DFT results

## vacant O site near the boundary between a nitrided SiO₂ film and the polar faces of the 4H polytype of SiC, 0.4 Å into the amorphous SiO2 from interface 1, the Si face, (0001), of 4H-SiC against nitrided SiO2, total charge 0, reaction: Si-Si + NH3 → Si-NH2 + H-Si
RPBE results
remark: one path at one site in one model; an end point may not be fully relaxed; may include a change elsewhere in the stack; the path dips below its start; not checked against measurements
forward energy barrier: 0.82 eV
ΔE = E_final − E_initial: -0.27 eV

## Ge dangling bond backed by two Si and one Ge near the interface of SiO₂ on relaxed Si₀.₅Ge₀.₅(001), 1.4 Å into the Si0.5Ge0.5 from interface 1, total charge 0, reaction: Ge• + HF → Ge-F + H
HISS results
remark: one path at one site in one model; the released atom ends up bonded, not free; not checked against measurements
forward energy barrier: 1.99 eV
activation energy of the reverse reaction: 1.36 eV
ΔE = E_final − E_initial: 0.63 eV

## a Ga dangling bond (backed by three N) near the interface of SiO2 on the polar faces of GaN, 0.7 Å into the GaN from interface 1, the Ga face, (0001), of GaN against SiO2, total charge 0, reaction: among the atoms of Ga-H + NH3, a step that breaks Ga-H and N-H and forms Ga-N and H-H
r2SCAN results
remark: one path at one site in one model; a more direct path may be much lower; not checked against measurements
forward energy barrier: 1.58 eV
activation energy of the reverse reaction: 0.35 eV

## Ge dangling bond backed by two Si and one Ge near the interface of SiO₂ on relaxed Si₀.₂₅Ge₀.₇₅(001), 0.9 Å into the Si0.25Ge0.75 from interface 1, total charge -1, reaction: Ge-H + H in a bond of the channel → bare Ge + H2
r2SCAN results
remark: one path at one site in one model; the bonds that change differ from those named; the same calculation in HSE06 missed its lab check
forward energy barrier: 0.40 eV
activation energy of the reverse reaction: 0.81 eV
ΔE = E_final − E_initial: -0.40 eV

## regular Si-N bond near the interface of Si₃N₄ on the polar faces of Al₀.₂₅Ga₀.₇₅N, 1.1 Å into the amorphous Si3N4 from interface 2, the N face, (000-1), of Al0.25Ga0.75N against Si3N4, total charge 0, reaction: Si-N + H2O → Si-OH + H-N
r2SCAN results
remark: one path at one site in one model; the bonds that change differ from those named; an end point may not be fully relaxed; may include a change elsewhere in the stack; more than one step, with one saddle converged; not checked against measurements
forward energy barrier: 1.93 eV

## Si DB backed by three O atoms near the Si(001)/SiO₂ interface, 3.1 Å into the amorphous SiO2 from interface 1, total charge 0, reaction: Si-H + H2O → Si-OH + H2
r²SCAN+rVV10 results
remark: one path at one site in one model; not checked against measurements
forward energy barrier: 1.68 eV
activation energy of the reverse reaction: 2.41 eV
ΔE = E_final − E_initial: -0.73 eV